Simulation summary

CaRhNiGa2 (space group I-4m2) was studied in AM05, where its density of states N(E) averaged over approximately EF ± 0.2 eV equals 0.428 states/eV per atom.
B2 AuMg ((001) biaxial strain, ε = +0.75%) was studied in GGA-PBEsol, where its density of states N(E) averaged over approximately EF ± 0.2 eV equals 0.282 states/eV per atom, its ⟨vF⟩ equals 13.42 10⁵ m/s, its strain energy equals 0.081 meV atom⁻¹ and its avg. in-plane stress (+ = tension) equals 0.317 GPa.
Au2AgIn (space group I-4m2, no. 119) was studied in GGA-PBEsol, where its density of states N(E) averaged over approximately EF ± 0.2 eV equals 0.292 states/eV per atom, its ⟨vF⟩ equals 10.90 10⁵ m/s, its Voigt–Reuss–Hill shear modulus equals 26.54 GPa, its Young's modulus (Voigt–Reuss–Hill average) equals 74.47 GPa, its C11 equals 151.2 GPa and its C12 equals 129.2 GPa.
Within HSE06, Ti2VGe2Si4 (space group C222, no. 21) is found to have a density of states N(E) averaged over approximately EF ± 0.2 eV of 0.263 states/eV per atom.
Within LDA, HfZrSnC (space group P-3m1) is found to have a density of states N(E) averaged over approximately EF ± 0.2 eV of 0.368 states/eV per atom.
Within r²SCAN, AlAu3 (space group Pm-3m) is found to have a density of states N(E) averaged over approximately EF ± 0.2 eV of 0.300 states/eV per atom and a ⟨vF⟩ of 11.83 10⁵ m/s.
ordered Hf0.5Zr0.5Mn2 (space group F-43m, no. 216) (uniaxially strained by +1% along [110]) was studied in GGA-PBEsol, where its density of states N(E) averaged over approximately EF ± 0.2 eV equals 1.077 states/eV per atom, its spin polarization near the Fermi level equals 37.25 %, its largest single-site spin moment (m_max) equals 0.874 μ_B, its strain energy equals 0.648 meV atom⁻¹ and its uniaxial normal stress (compression negative) equals 1.497 GPa.
Within SCAN, YLaSi2 (space group Amm2, no. 38) is found to have a density of states N(E) averaged over approximately EF ± 0.2 eV of 0.663 states/eV per atom and a ⟨vF⟩ of 3.244 10⁵ m/s.
Within GGA-PBEsol, V3Ge (space group P4/mmm, no. 123) is found to have a density of states N(E) averaged over approximately EF ± 0.2 eV of 0.977 states/eV per atom, a ⟨vF⟩ of 2.291 10⁵ m/s, an orientationally averaged unscreened plasma frequency of 3.753 eV, an ωp (basal plane) of 3.433 eV, a c-axis unscreened plasma energy of 4.322 eV and a directionally averaged resistivity–mean free path product of 9.584 10⁻¹⁶ Ω m².
HfIrRhIn (space group I-4m2) was studied in r²SCAN, where its density of states N(E) averaged over approximately EF ± 0.2 eV equals 0.235 states/eV per atom, its ⟨vF⟩ equals 7.989 10⁵ m/s, its orientationally averaged unscreened plasma frequency equals 4.947 eV, its c-axis unscreened plasma energy equals 8.149 eV, its directionally averaged resistivity–mean free path product equals 16.98 10⁻¹⁶ Ω m² and its product of resistivity and electron mean free path in the ab plane equals 111.4 10⁻¹⁶ Ω m².
Within optB86b-vdW, Ag3CuAl6 (space group P-3m1, no. 164) is found to have a density of states N(E) averaged over approximately EF ± 0.2 eV of 0.262 states/eV per atom.
PbSi4C4Sn (space group P3m1, no. 156) was studied in LDA, where its density of states N(E) averaged over approximately EF ± 0.2 eV equals 0.168 states/eV per atom.
Within HSE06, Ba2MgCd3Ge4 (space group C222, no. 21) ((001) biaxial strain, ε = -1%) (remark: doubtful) is found to have a density of states N(E) averaged over approximately EF ± 0.2 eV of 0.207 states/eV per atom.
Within HSE06, PdAu2Zn2 (space group R-3m, no. 166) is found to have a density of states N(E) averaged over approximately EF ± 0.2 eV of 0.186 states/eV per atom, a Voigt–Reuss–Hill shear modulus of 44.62 GPa, a Young's modulus (Voigt–Reuss–Hill average) of 120.3 GPa, a C11 of 222.6 GPa, a C12 of 116.3 GPa and a C13 of 90.24 GPa.
Zr2BiSb (space group R3m) (-0.75% uniaxial strain along [0001]) was studied in HISS, where its density of states N(E) averaged over approximately EF ± 0.2 eV equals 0.172 states/eV per atom and its ⟨vF⟩ equals 3.142 10⁵ m/s.
Within GGA-PBEsol, Nb6RuAu (space group Pm-3, no. 200) is found to have a density of states N(E) averaged over approximately EF ± 0.2 eV of 0.764 states/eV per atom, a Voigt–Reuss–Hill shear modulus of 86.73 GPa, a Young's modulus (Voigt–Reuss–Hill average) of 229.3 GPa, a C11 of 391.2 GPa, a C12 of 126.2 GPa and a C44 of 64.89 GPa.